As2 Cd2 Sr1 in P-3m1, Li incorporated on the Cd sublattice (Li_Cd), site fraction 1/12
functional: BLYP
remark: doubtful: it includes the strain energy of another functional's geometry
energy of substitution: -0.7 eV

Pt1 S2 Sn1 Te2 in P3m1, Br incorporated on the S sublattice (Br_S) (site 1 of 2), site fraction 1/8
functional: PET-MAD-S 1.6 (machine-learned potential)
remark: doubtful: it includes the strain energy of another functional's geometry
energy of substitution: 0.0 eV

Ca1 O7 Ti2 Zr1 in C2, F incorporated on the O sublattice (F_O) (site 3 of 4), site fraction 1/21
functional: SevenNet-0+D3(BJ) (machine-learned potential)
energy of substitution: 0.3 eV

Al3 As2 In5 Sb6 in Pm, Te incorporated on the As sublattice (Te_As) (next to 3 Al and 1 In), site fraction 1/4
functional: rVV10
remark: doubtful: it includes the strain energy of another functional's geometry
energy of substitution: 0.2 eV

Fe1 La2 Li1 O6 in R-3, Sc incorporated on the Fe sublattice (Sc_Fe), site fraction 1/4
functional: vdW-DF-cx
remark: not the ground state; doubtful: it includes the strain energy of another functional's geometry
energy of substitution: -1.5 eV

Ba1 S1 Se2 in P-42_1m, K incorporated on the Ba sublattice (K_Ba), site fraction 1/8
functional: SCAN+rVV10
remark: doubtful: it includes the strain energy of another functional's geometry
energy of substitution: 3.1 eV

C1 N3 Zr4 in P4/mmm, Ge incorporated on the C sublattice (Ge_C), site fraction 1/4
functional: r2SCAN
energy of substitution: 4.1 eV

Ag3 Mn1 Se4 in I-42m, Fe incorporated on the Mn sublattice (Fe_Mn), site fraction 1/4
functional: r2SCAN
energy of substitution: 0.6 eV

CdI2-type SiS2 in P-3m1, Nb substituting for Si, 1 in 9
functional: r2SCAN
remark: doubtful: it includes the strain energy of another functional's geometry
energy of substitution: -0.3 eV

TiTaAl2 in P4/mmm, Zn substituting for Al, 1 in 16
functional: BEEF-vdW
energy of substitution: 0.6 eV

Ca2Ag5Zn5 in Pmmm, Sr substituting for Ca (next to 10 Ag and 8 Zn), 1 in 4
functional: r2SCAN+rVV10
energy of substitution: 0.0 eV

As4 Mo1 V1 in Cm, P incorporated on the As sublattice (P_As) (next to 3 As, 2 Mo and 1 V), site fraction 1/24
functional: PBEsol
energy of substitution: -0.4 eV

Ba2 Mg4 Sb1 Sn3 in P-4m2, Bi incorporated on the Sb sublattice (Bi_Sb), site fraction 1/4
functional: r2SCAN+SOC
remark: doubtful: it includes the strain energy of another functional's geometry
energy of substitution: 0.3 eV

InSiTe3 in P-31m, Li substituting for In, 1 in 6
functional: HSE06+D3(BJ)
remark: doubtful: it includes the strain energy of another functional's geometry
energy of substitution: 0.7 eV

In3Ga2AlSb6 in P-4m2, Sn substituting for Ga, 1 in 4
functional: LDA
remark: doubtful: it includes the strain energy of another functional's geometry
energy of substitution: 0.7 eV

As4 Rh6 Sr1 in P-6m2, Sb incorporated on the As sublattice (Sb_As) (9-fold site), site fraction 1/12
functional: rev-vdW-DF2
remark: doubtful: it includes the strain energy of another functional's geometry
energy of substitution: 1.0 eV

N2 Sc1 Y1 in Cmmm, O incorporated on the N sublattice (O_N) (site 4 of 4), site fraction 1/24
functional: r2SCAN+rVV10
energy of substitution: -3.3 eV

Ca1 O4 Tl2 in Cmcm, Pb incorporated on the Tl sublattice (Pb_Tl), site fraction 1/12
functional: BEEF-vdW
remark: doubtful: it includes the strain energy of another functional's geometry
energy of substitution: -0.8 eV

Co1 Mn3 Si2 V2 in R3m, Ga incorporated on the Co sublattice (Ga_Co), site fraction 1/4
functional: SevenNet-l3i5 (machine-learned potential)
energy of substitution: 1.4 eV

Sr2MgAu3Al4 in C222, Pb substituting for Al (site 1 of 3), 1 in 12
functional: PET-OMAD-S (machine-learned potential)
energy of substitution: 0.9 eV

In2 N1 P1 in P3m1, As incorporated on the N sublattice (As_N) (site 1 of 3), site fraction 1/9
functional: PBEsol
energy of substitution: -0.8 eV

Ca3PtZn3 in P-1, Cu substituting for Pt, 1 in 4
functional: PET-OMat-S (machine-learned potential)
energy of substitution: 1.8 eV

Al3 Ga2 In2 N7 in Cm, Mg incorporated on the Al sublattice (Mg_Al) (site 3 of 3), site fraction 1/6
functional: HSE06
remark: doubtful: it includes the strain energy of another functional's geometry
energy of substitution: 3.6 eV

A15 Ti3Au, Cr incorporated on the Au sublattice (Cr_Au), site fraction 1/8
functional: r2SCAN+rVV10
energy of substitution: 2.6 eV

Cu3 Ga4 In1 O8 in Pmm2, Zn incorporated on the Ga sublattice (Zn_Ga) (site 1 of 2), site fraction 1/8
functional: MACE-MPA-0 (machine-learned potential)
energy of substitution: 1.2 eV

C6 Nb1 Ta3 V2 in P4mm, Hf incorporated on the vanadium sublattice (Hf_V) (site 1 of 2), site fraction 1/8
functional: PBEsol
energy of substitution: -1.2 eV

TaSe2 (tantalum diselenide) in P-6m2, C incorporated on the Se sublattice (C_Se) (site 1 of 4), site fraction 1/32
functional: r2SCAN
remark: doubtful: it includes the strain energy of another functional's geometry
energy of substitution: 2.1 eV

Co1 Ga3 Ni2 in P4/mmm, Fe incorporated on the Co sublattice (Fe_Co), site fraction 1/4
functional: r2SCAN
energy of substitution: 0.6 eV

Co1 Sc1 Si2 Ti1 in C2/m, Fe incorporated on the Co sublattice (Fe_Co), site fraction 1/6
functional: PBEsol
energy of substitution: 0.3 eV

Mg2 Pd5 Y1 in I4/mmm, Zn incorporated on the Mg sublattice (Zn_Mg), site fraction 1/8
functional: PBEsol
energy of substitution: 0.1 eV

TaIr in Pmma, Pt substituting for Ta (site 2 of 2), 1 in 12
functional: SevenNet-l3i5 (machine-learned potential)
energy of substitution: -0.3 eV

D022 NbPd3, Re incorporated on the Pd sublattice (Re_Pd) (site 1 of 2), site fraction 1/27
functional: r2SCAN+SOC
remark: doubtful: it includes the strain energy of another functional's geometry
energy of substitution: 1.4 eV